Within r2SCAN, PaHg [P-6m2] is found to have a states at Fermi level with spin-orbit coupling of 1.44 per eV per atom.

Within r2SCAN, Ba2Ag3Ge [Pmm2] is found to have a nearest neighbours (Ag–Ge) of 2.60 Å, a nearest neighbours (Ag–Ag) of 2.80 Å, a nearest neighbours (Ba–Ag) of 3.41 Å and a nearest neighbours (Ba–Ge) of 3.42 Å.

VPd6Cu2 [C2/m] was studied in r2SCAN, where its mean Bader basin volume (V) equals 9.8 Å³, its mean Bader basin volume (Pd) equals 15.6 Å³ and its mean Bader basin volume (Cu) equals 11.5 Å³.

KCuHfTeSe$_{2}$ [P2$_{1}$/m] was studied in r2SCAN+rVV10, where its states at the Fermi level equals 0.071 per eV per atom.

Hf$_{4}$ZnIn$_{2}$ [Cmmm] was studied in r2SCAN, where its states at Fermi level with spin-orbit coupling equals 0.60 per eV per atom.

Within r2SCAN+rVV10, Na3NpSn2Te6 [C2/m] is found to have a formation energy of -0.82 eV per atom.

kambaldaite (NaNi$_{4}$(CO$_{3}$)$_{3}$(OH)$_{3}$·3H$_{2}$O) was studied in HSE06, where its sizes of the largest moments within atomic spheres (Ni) equals 1.72 μB.

Within r2SCAN+U+rVV10, InCrSnCl$_{6}$ [P312] is found to have a mean electron effective mass of 3.60 electron masses.

Within r2SCAN+rVV10 shifted to the HSE06 gap, C$_{12}$H$_{10}$Cu$_{3}$I$_{3}$N$_{6}$ [P$\bar{1}$] is found to have a calculated onset above band gap of 0.11 eV, an onset of direct absorption at 10 per μm of 3.14 eV, a direct absorption at 589 nm of 0.00 per μm and an efficiency of an ideal solar cell 0.5 μm thick by direct absorption of 7.7 %.

ZrTi$_{2}$Co [Cmcm] was studied in r2SCAN, where its elastic constant (C11) equals 166 GPa, its elastic constant (C12) equals 110 GPa, its elastic constant (C13) equals 92.4 GPa, its elastic constant (C22) equals 224 GPa, its elastic constant (C23) equals 79.8 GPa and its elastic constant (C33) equals 186 GPa.

RbYIn$_{2}$Cl$_{6}$ [R3] was studied in r2SCAN+rVV10, where its nearest neighbours (Y–Cl) equals 2.61 Å, its nearest neighbours (In–Cl) equals 3.00 Å and its nearest neighbours (Rb–Cl) equals 3.13 Å.

Within r2SCAN, CaAl3Ge [I4mm] is found to have a reflectance (450 nm) of 55 %, a reflectance (550 nm) of 57 %, a reflectance (633 nm) of 54 % and a reflectance (650 nm) of 54 %.